First-principles data

The (010) surface of α-Bi2O3 (8.1 Å film) was studied in HSE06@PBE, where its ionization potential equals 5.90 eV.
A neutral Co interstitial in CoZnTe2 (P-4m2) (under +3% of biaxial strain in the (001) plane, 32-atom cell, from the pure elements) was studied in GGA-PBEsol, where its defect formation enthalpy ΔHf equals 1.04 eV.
Within r²SCAN, neutral Hf on the Si site (next to 6 Hf and 2 Si) in ZrSi2-type HfSi2 (30-atom cell) is found to have a N(E) within ~0.4 eV of EF of 0.245 states/eV per atom.
A neutral As vacancy (site 1 of 3) in B2NAs (Pm) (24-atom cell) was studied in LDA, where its N(E) within ~0.4 eV of EF equals 0.209 states/eV per atom.